Simulation summary

Q: What does HSE give for InO4Tl5 (#12)?
A: The calculated Eg (direct) is 1.29 eV, the calculated band gap in the presence of spin-orbit coupling is 0.61 eV and the calculated smallest direct gap including spin–orbit coupling (SOC) is 1.18 eV.

Q: What does HSE give for Ca2PaPuAs4 (P2/m)?
A: The calculated Eg (direct) is 0.09 eV.

Q: What does HSE give for Zn2GaV3O11 (P-1)?
A: The calculated Eg (direct) is 4.23 eV and the calculated band gap in the presence of spin-orbit coupling is 4.15 eV.

Task: estimate the r²SCAN+rVV10 result for Cr2Na3Te6Ti (#12).
Answer: calculated Eg (direct) 0.23 eV and calculated band gap in the presence of spin-orbit coupling 0.00 eV

Task: estimate the r²SCAN result for KBrF6 (potassium hexafluorobromate) (#166).
Answer: calculated Eg (direct) 4.12 eV

Q: What does HSE give for C2H2N10Rb2 (#14)?
A: The calculated Eg (direct) is 5.67 eV and the calculated band gap in the presence of spin-orbit coupling is 5.63 eV.

Task: estimate the HSE result for CoCuF6 (#2).
Answer: calculated Eg (direct) 3.40 eV

Task: estimate the HSE result for EuSc2Se4 (#62).
Answer: calculated Eg (direct) 1.48 eV